Simulation summary

ZrMn₂Zn₃ [P4/mmm, tetragonal] was studied in HSE06 (remark: not the ground state), where its net magnetic moment μ equals 1.32 μB/atom.

Within r²SCAN, MnIrCoAl [P4/nmm] is found to have a net magnetic moment μ of 1.18 μB/atom.

Within r²SCAN, VSn₄ [I-42m, tetragonal] (+2% uniaxial strain along [100], other dimensions held) is found to have a net magnetic moment μ of 0.00 μB/atom.

PtCo5Al6 [Cmmm] (at 2 GPa) was studied in PBEsol, where its net magnetic moment μ equals 0.11 μB/atom.

Within r²SCAN, K₃NiO₂ [P4₂/mnm, tetragonal] (-2% biaxial strain in the (110) plane) is found to have a net magnetic moment μ of 0.17 μB/atom.

Within WC, FeNiAs [P-62m, hexagonal] (spins parallel) is found to have a net magnetic moment μ of 0.71 μB/atom.

Fe₃CoMn₂ [C2/m, monoclinic] (-0.8% biaxial strain in the (001) plane) was studied in PBEsol (remark: doubtful), where its net magnetic moment μ equals 0.17 μB/atom.

Within HISS, Au₂AlFeO₄ [R-3m, rhombohedral] is found to have a net magnetic moment μ of 0.62 μB/atom.

Within PBEsol, Mn2Ir2Co2GaSi [P-4m2] (-0.75% biaxial strain in the (001) plane) is found to have a net magnetic moment μ of 1.13 μB/atom.

MnFe₃Ni₈ [Fmmm, orthorhombic] (+4.5% shear strain between [001] and [010]) was studied in r²SCAN, where its net magnetic moment μ equals 1.53 μB/atom.

MnCo4Al5 [P4/mmm] was studied in LDA, where its net magnetic moment μ equals 0.18 μB/atom.

Within LDA, Ru₃Co₂ [I4/mmm, tetragonal] (+2.4% uniaxial strain along [001], other dimensions held) (remark: doubtful) is found to have a net magnetic moment μ of 0.39 μB/atom.

Sr₂FeAsO₆ [I4/m, tetragonal] (spins alternating (001) planes) was studied in PBEsol+SOC, where its net magnetic moment μ equals 0.00 μB/atom.

NaCoRhF₆ [P312, trigonal] (on the lattice of AgCoRhF6) was studied in rSCAN, where its net magnetic moment μ equals 0.33 μB/atom.

Ba₂PdNiSb₂ [P-6m2, hexagonal] (+2.4% biaxial strain in the (0001) plane) was studied in HSE06 (remark: doubtful: the cells may be in different spin or electronic states, so their differences needn't come from the stated change), where its net magnetic moment μ equals 0.16 μB/atom.

Cs2NaMnH6 [P-3m1] (+1.5% biaxial strain in the (0001) plane) was studied in HSE06, where its net magnetic moment μ equals 0.20 μB/atom.